First-principles data

Task: estimate the PBE0@PBE result for the (110) cubic CsO₄Cl surface (8.6 Å slab) (remark: doubtful: the cell's symmetry or starting geometry may have kept it from a lower structure).
Answer: electron affinity χ 1.1 eV